DFT results

Within PBE+D3(BJ), SrPbPI (Pmm2) is found to have a lowest zone-centre optic mode frequency (negative when imaginary) of -30.43 cm^-1.
Within LDA, GePb2 (I-4m2) is found to have a lowest zone-centre optic mode frequency (negative when imaginary) of 21.62 cm^-1.